First-principles data

tetragonal Sr2CaAu2 (P4/mbm, tetragonal), (100)-oriented surface, 12.1 Å film by HSE06 → DOS near E_F (about ±0.2 eV) 0.532 states/eV per atom
cubic YAuAgAl (F-43m, cubic) by PBEsol → DOS near E_F (about ±0.2 eV) 0.382 states/eV per atom, mean carrier speed at the Fermi energy 6.885 10⁵ m/s, G_H 13.65 GPa, Young's modulus E in the Hill approximation 39.24 GPa, C11 126.5 GPa, C12 94.96 GPa
orthorhombic Ti3Ge (Cmcm, orthorhombic), (110)-oriented surface, 10.0 Å film by LDA → DOS near E_F (about ±0.2 eV) 0.967 states/eV per atom
Ni2AgAl3 (P4/mmm), (110) surface, 6.1 Å film by PBEsol → DOS near E_F (about ±0.2 eV) 0.371 states/eV per atom
Ti6Ga2As (P-62m), (10-10) surface, 12.1 Å film by r²SCAN → DOS near E_F (about ±0.2 eV) 1.020 states/eV per atom
Hf5In3 (P4/mmm), (110) surface, 8.7 Å film by PBEsol → DOS near E_F (about ±0.2 eV) 1.085 states/eV per atom
tetragonal Hf3Zn2 (P4/mmm, tetragonal) by PBEsol → DOS near E_F (about ±0.2 eV) 0.592 states/eV per atom, G_H 51.13 GPa, Young's modulus E in the Hill approximation 134.7 GPa, C11 171.9 GPa, C12 88.71 GPa, C13 111.3 GPa
tetragonal IrRh2Pt (P4/mmm, tetragonal), (110)-oriented surface, 9.6 Å film by HSEsol+SOC → DOS near E_F (about ±0.2 eV) 0.869 states/eV per atom
Rh3Cu (P-6m2), (11-20) surface, 4.0 Å film by HSE06 → DOS near E_F (about ±0.2 eV) 0.603 states/eV per atom
monoclinic NiAu5In4 (C2/m, monoclinic) by HISS → DOS near E_F (about ±0.2 eV) 0.342 states/eV per atom
trigonal Ru2IrO6 (P-3m1, trigonal), (10-11)-oriented surface, 11.2 Å film by PBEsol → DOS near E_F (about ±0.2 eV) 0.369 states/eV per atom
LaIr4Ge6, (001) thin film, about 9 Å thick (on the ordered crystal's own axes) by PBEsol → DOS near E_F (about ±0.2 eV) 0.423 states/eV per atom
orthorhombic Ru3Ir (Imm2, orthorhombic), (100)-oriented surface, 4.1 Å film by PBEsol → DOS near E_F (about ±0.2 eV) 1.732 states/eV per atom
trigonal Co2NiSi3 (P-3m1, trigonal), (11-20)-oriented surface, 7.8 Å film by AM05 → DOS near E_F (about ±0.2 eV) 0.679 states/eV per atom
WSi2C3 (Imm2) by HLE17 → DOS near E_F (about ±0.2 eV) 0.358 states/eV per atom
cubic PdIn (P213, cubic), (001)-oriented surface, 10.4 Å film by HSE06 (remark: doubtful) → DOS near E_F (about ±0.2 eV) 0.267 states/eV per atom
tetragonal Ti4MoCo3 (P4/mmm, tetragonal), (110)-oriented surface, 6.4 Å film by r2SCAN+rVV10 → DOS near E_F (about ±0.2 eV) 0.890 states/eV per atom
inverse Heusler Mn2FeGa (F-43m, cubic), (110)-oriented surface, 8.0 Å film by BEEF-vdW (remark: doubtful) → DOS near E_F (about ±0.2 eV) 1.089 states/eV per atom, spin polarization ratio near the Fermi energy 14.21 %, largest local magnetic moment (spin contribution) 2.968 μB
monoclinic Ti2Nb2CN3 (C2/m, monoclinic), (010)-oriented surface, 7.6 Å film by PBEsol → DOS near E_F (about ±0.2 eV) 0.484 states/eV per atom
TiWCu (P4/nmm) by PBEsol → DOS near E_F (about ±0.2 eV) 0.510 states/eV per atom, G_H 92.12 GPa, Young's modulus E in the Hill approximation 239.2 GPa, C11 320.1 GPa, C12 151.1 GPa, C13 130.1 GPa
PtIn2, (101) thin film, about 11 Å thick, with Ga for the outermost In by HSE12 (remark: doubtful) → DOS near E_F (about ±0.2 eV) 0.358 states/eV per atom
orthorhombic Sc2ZrNiAu2Al3 (Amm2, orthorhombic), (010)-oriented surface, 12.5 Å film by PBEsol → DOS near E_F (about ±0.2 eV) 0.697 states/eV per atom
cubic RhGaSb (F-43m, cubic), (110)-oriented surface, 4.3 Å film by r²SCAN → DOS near E_F (about ±0.2 eV) 0.626 states/eV per atom
hexagonal Cu3Sn (P63/mmc, hexagonal), (11-20)-oriented surface, 11.0 Å film by PBEsol → DOS near E_F (about ±0.2 eV) 0.373 states/eV per atom
tetragonal Pd4P (I41/a, tetragonal) by LDA → DOS near E_F (about ±0.2 eV) 0.430 states/eV per atom
ZrCo2Ni4 (I4/mmm) by PBEsol → DOS near E_F (about ±0.2 eV) 1.112 states/eV per atom, spin polarization ratio near the Fermi energy -42.34 %, G_H 78.67 GPa, Young's modulus E in the Hill approximation 209.5 GPa, C11 285.2 GPa, C12 191.6 GPa
monoclinic TaNb6Mo2 (C2/m, monoclinic), (100)-oriented surface, 14.6 Å film by PBEsol → DOS near E_F (about ±0.2 eV) 1.079 states/eV per atom
rhombohedral SrMgZn2 (R-3m, rhombohedral), (11-20)-oriented surface, 6.9 Å film by r²SCAN → DOS near E_F (about ±0.2 eV) 0.726 states/eV per atom
rhombohedral ScPd4Ga2Al (R-3m, rhombohedral), (10-10)-oriented surface, 6.3 Å film by rev-vdW-DF2 → DOS near E_F (about ±0.2 eV) 0.561 states/eV per atom
Sc2Se, (100) film, about 7 Å thick by rev-vdW-DF2 → DOS near E_F (about ±0.2 eV) 1.110 states/eV per atom
rhombohedral Pt3Zn2 (R-3m, rhombohedral) by LDA → DOS near E_F (about ±0.2 eV) 0.511 states/eV per atom
tetragonal Ti3Co5Al2 (P4/mmm, tetragonal), (110)-oriented surface, 8.2 Å film by r2SCAN+rVV10 (remark: doubtful) → DOS near E_F (about ±0.2 eV) 0.518 states/eV per atom, spin polarization ratio near the Fermi energy 11.28 %, largest local magnetic moment (spin contribution) 1.333 μB